Formula	Space group	Theory	Result
Nb2AlC	No. 166	AM05	density of states within about 0.2 eV of the Fermi level 0.539 states/eV per atom; mean Fermi velocity 4.134 10⁵ m/s
MoWFe6Si4	I4/mmm	PET-OMat-S (machine-learned potential)	transverse speed of sound in a polycrystal 3.800 km/s; elastic Debye temperature 561.1 K
K2YBiS4	No. 10	PBEsol	lowest optical phonon at the zone centre (negative if imaginary) 60.97 cm⁻¹; mean electronic relative permittivity 6.103; long-wavelength refractive index (mean over directions) 2.470
VTa2	No. 164	r2SCAN	volume 16.6 Å³ per atom